Computed values

bare CoSi2(111), ending in a Si-Co-Si trilayer, aniline adsorbed, 1.10 nm² cell; r²SCAN+rVV10; change in the cell's dipole moment on adsorption (positive if its positive end points outward) 0.73 e Å; change in work function on adsorption -1.22 eV; zero-point correction to the adsorption energy 0.08 eV; harmonic entropy of adsorption (250 °C, 1 bar) -185 J/(mol K)
amorphous WO3 with 4.1 OH per nm² (a model of tungsten's native oxide), carrying the product of O-H* + Ru(cymene)(chd) → O-Ru(chd)(cymene·H)*, H2 adsorbed, supercell area of 1.46 nm²; r²SCAN+rVV10 (remark: one patch of a glass that a learned potential made); change in the cell's dipole moment on adsorption (positive if its positive end points outward) -0.02 e Å; zero-point correction to the adsorption energy 0.04 eV; harmonic entropy of adsorption (250 °C, 1 bar) -58 J/(mol K)
TiN(111), with a full layer of O in the places of the next N, and H on one O in three, carrying the product of O-H* + MoCp2H2 → O-MoH(C5H5)2* + H2, H2 adsorbed, 0.93 nm² cell; r²SCAN+rVV10 (remark: the precursor's own reaction is doubtful; the reference surface relaxed to a lower form); change in the cell's dipole moment on adsorption (positive if its positive end points outward) -0.03 e Å; change in work function on adsorption 0.05 eV; zero-point correction to the adsorption energy 0.07 eV; harmonic entropy of adsorption (250 °C, 1 bar) -82 J/(mol K)
bare (0001) face of ruthenium, H2O adsorbed on a full inhibitor layer of benzenethiol (bound by PhSH → C6H5S* + ½ H2; 1.9 per nm²), supercell area of 1.57 nm²; r²SCAN+rVV10; change in the cell's dipole moment on adsorption (positive if its positive end points outward) 0.10 e Å; change in work function on adsorption -0.11 eV; zero-point correction to the adsorption energy 0.05 eV; harmonic entropy of adsorption (250 °C, 1 bar) -113 J/(mol K)
(0001) surface of β-Si3N4 with 6.0 OH and 6.0 NH groups per square nanometre, (benzene)(1,3-cyclohexadiene)ruthenium adsorbed, supercell area of 1.50 nm²; r²SCAN+rVV10 (remark: the slab has a lower form); change in the cell's dipole moment on adsorption (positive if its positive end points outward) 0.71 e Å; zero-point correction to the adsorption energy 0.04 eV; harmonic entropy of adsorption (250 °C, 1 bar) -194 J/(mol K)
alpha-cristobalite SiO2(101) with 4.9 surface Si-H sites/nm², (cyclopentadienyl)tris(dimethylamido)hafnium adsorbed, supercell area of 1.63 nm²; r²SCAN+rVV10; change in the cell's dipole moment on adsorption (positive if its positive end points outward) 0.06 e Å; zero-point correction to the adsorption energy 0.04 eV; harmonic entropy of adsorption (250 °C, 1 bar) -211 J/(mol K)
bare (0001) face of cobalt, H2 adsorbed on a full inhibitor layer of ethanol (bound by EtOH → C2H5O* + ½ H2; 5.4 per nm²), supercell area of 1.47 nm²; r²SCAN+rVV10 (remark: a bond of the adsorbed molecule is much longer than in the gas); change in the cell's dipole moment on adsorption (positive if its positive end points outward) 0.01 e Å; change in work function on adsorption 0.00 eV; zero-point correction to the adsorption energy 0.11 eV; harmonic entropy of adsorption (250 °C, 1 bar) -118 J/(mol K)
bare (111) face of copper, H2O adsorbed on a full inhibitor layer of (dimethylamino)dimethyl(octyl)silane (bound by SiMe2(nOct)(NMe2) → SiC12H28N* + ½ H2; 1.3 per nm²), supercell area of 1.48 nm²; r²SCAN+rVV10; change in the cell's dipole moment on adsorption (positive if its positive end points outward) -0.14 e Å; change in work function on adsorption 0.17 eV; zero-point correction to the adsorption energy 0.04 eV; harmonic entropy of adsorption (250 °C, 1 bar) -112 J/(mol K)
a-HfO2 (6.7 OH/nm²), diethylzinc adsorbed, supercell area of 1.19 nm²; r²SCAN+rVV10 (remark: one patch of a glass that a learned potential made); change in the cell's dipole moment on adsorption (positive if its positive end points outward) -0.24 e Å; zero-point correction to the adsorption energy 0.01 eV; harmonic entropy of adsorption (250 °C, 1 bar) -174 J/(mol K)
Si(100)-(2×1):H with one H per dimer atom, H2O adsorbed on a full inhibitor layer of butylphosphonic acid (bound by BuPO3H2 + H* → PC4H10O3* + H2; 5.1 per nm²), supercell area of 1.18 nm²; r²SCAN+rVV10; change in the cell's dipole moment on adsorption (positive if its positive end points outward) 0.14 e Å; zero-point correction to the adsorption energy 0.08 eV; harmonic entropy of adsorption (250 °C, 1 bar) -148 J/(mol K)
O-MoO2Br* product of O-H* + MoO2Br2 → O-MoO2Br* + HBr on hydroxylated monoclinic ZrO2(-111) with 4.5 bridging OH/nm², H2 adsorbed, supercell area of 1.33 nm²; r²SCAN+rVV10; change in the cell's dipole moment on adsorption (positive if its positive end points outward) 0.03 e Å; zero-point correction to the adsorption energy 0.09 eV; harmonic entropy of adsorption (250 °C, 1 bar) -93 J/(mol K)
clean C54-TiSi2(001), H2O adsorbed on a full inhibitor layer of bis(dimethylamino)dimethylsilane (bound by SiMe2(NMe2)2 → SiC4H12N* + C2H6N*; 1.3 per nm²), supercell area of 1.57 nm²; r²SCAN+rVV10 (remark: the slab has a lower form); change in the cell's dipole moment on adsorption (positive if its positive end points outward) 0.04 e Å; change in work function on adsorption -0.05 eV; zero-point correction to the adsorption energy 0.08 eV; harmonic entropy of adsorption (250 °C, 1 bar) -139 J/(mol K)
bare (110) face of tungsten, H2O adsorbed on a full inhibitor layer of trimethoxy(phenyl)silane (bound by SiPh(OMe)3 → SiC9H13O3* + ½ H2; 1.3 per nm²), supercell area of 1.48 nm²; r²SCAN+rVV10 (remark: includes a rearrangement of the surface; some of the layer's molecules broke further as it was packed); change in the cell's dipole moment on adsorption (positive if its positive end points outward) -0.02 e Å; change in work function on adsorption 0.03 eV; zero-point correction to the adsorption energy 0.10 eV; harmonic entropy of adsorption (250 °C, 1 bar) -149 J/(mol K)
pristine cubic TaN(100), distorted, butanal adsorbed, supercell area of 1.54 nm²; r²SCAN+rVV10 (remark: a bond of the adsorbed molecule is much longer than in the gas; its electronic state is in doubt; the ideal slab's distortion is peculiar to this cell); change in the cell's dipole moment on adsorption (positive if its positive end points outward) 0.02 e Å; change in work function on adsorption -0.05 eV; zero-point correction to the adsorption energy 0.02 eV; harmonic entropy of adsorption (250 °C, 1 bar) -215 J/(mol K)